{"compound": "Ag71Al8Ir", "space_group": "#83", "method": "r²SCAN", "density ρ [g/cm³]": 9.84, "formation energy ΔEcp relative to the most competing phases [meV/atom]": 44, "E_coh [eV/atom]": 3.01, "electronic DOS g(EF) [per eV per atom]": 0.27}
{"compound": "KN6Y2Zr3", "space_group": "#164", "method": "r2SCAN+rVV10", "density ρ [g/cm³]": 5.74, "formation energy ΔEcp relative to the most competing phases [meV/atom]": -9, "E_coh [eV/atom]": 6.53, "electronic DOS g(EF) [per eV per atom]": 0.08}
{"compound": "HN2O2PRa2", "space_group": "#19", "method": "r2SCAN+D4", "density ρ [g/cm³]": 7.37, "formation energy ΔEcp relative to the most competing phases [meV/atom]": 20}
{"compound": "NiPt4Sb4", "space_group": "#194", "method": "r²SCAN", "density ρ [g/cm³]": 12.67, "formation energy ΔEcp relative to the most competing phases [meV/atom]": 116, "E_coh [eV/atom]": 4.46, "electronic DOS g(EF) [per eV per atom]": 0.53}
{"compound": "Hf8Ni30Sn2C", "space_group": "P4/mmm", "system": "no spin", "method": "r²SCAN", "density ρ [g/cm³]": 11.11, "E_coh [eV/atom]": 5.33, "electronic DOS g(EF) [per eV per atom]": 0.24}
{"compound": "Sc4Ru2ZnGa", "space_group": "P4/mmm", "method": "r²SCAN", "density ρ [g/cm³]": 6.21, "formation energy ΔEcp relative to the most competing phases [meV/atom]": 56, "E_coh [eV/atom]": 4.70, "electronic DOS g(EF) [per eV per atom]": 0.54}
{"compound": "BiMg2Pt3", "space_group": "#129", "method": "r²SCAN", "density ρ [g/cm³]": 12.41, "formation energy ΔEcp relative to the most competing phases [meV/atom]": 77, "E_coh [eV/atom]": 4.41, "electronic DOS g(EF) [per eV per atom]": 0.32}
{"compound": "TiSn2O4", "space_group": "Pbam", "method": "r2SCAN+rVV10", "density ρ [g/cm³]": 5.47, "E_coh [eV/atom]": 5.55}
{"compound": "Pd5GeTe2", "space_group": "I4/mmm", "method": "r²SCAN", "density ρ [g/cm³]": 9.38, "formation energy ΔEcp relative to the most competing phases [meV/atom]": 224, "E_coh [eV/atom]": 3.83, "electronic DOS g(EF) [per eV per atom]": 0.49}
{"compound": "K3Bi3Se4S2", "space_group": "P-3m1", "method": "r²SCAN", "density ρ [g/cm³]": 5.29, "formation energy ΔEcp relative to the most competing phases [meV/atom]": 4, "E_coh [eV/atom]": 3.04}
{"compound": "ScP", "space_group": "F-43m", "method": "r²SCAN", "density ρ [g/cm³]": 2.43, "E_coh [eV/atom]": 4.86, "lab value": "ScP (Fm-3m): density = 3.28 g/cm³ (X-ray), cohesive energy = 1062 kJ/mol (heats of formation)"}
{"compound": "N3NbV", "space_group": "#63", "method": "r²SCAN", "density ρ [g/cm³]": 6.53, "formation energy ΔEcp relative to the most competing phases [meV/atom]": 94, "E_coh [eV/atom]": 6.12, "electronic DOS g(EF) [per eV per atom]": 0.23}